Simulation summary

* monoclinic SnGe₃ (C2/m), (001) slab, 14.3 Å film with H-terminated surfaces: vdW-DF electron affinity 4.31 eV
* WMoS2Te2 (P3m1), Br substituting for S (next to 3 Mo), 1 in 8: DFT-LDA (remark: doubtful: it includes the strain energy of another functional's geometry) substitution energy 0.87 eV
* ScTaC2 (R-3m): PET-OMAD-S (machine-learned potential) bulk modulus 225 GPa
* cubic Ge₃N₄ (I4̄3d), neutral interstitial Cu atom (Cuᵢ), Ge-rich limit, 28-atom supercell: MACE-MPA-0 (machine-learned potential) formation energy 3.60 eV